1. Rb2PtBr4 [P4/mmm, #123]: r2SCAN+rVV10 theoretical density 4.55 g/cm3, formation energy with respect to competing phases 47 meV/atom, E_coh per atom 3.24 eV atom⁻¹
2. tetragonal Mn2RhSn [I-4m2]: DFT (r2SCAN) theoretical density 8.77 g/cm3, formation energy with respect to competing phases -18 meV/atom, E_coh per atom 4.14 eV atom⁻¹, D(EF) 0.41 per eV per atom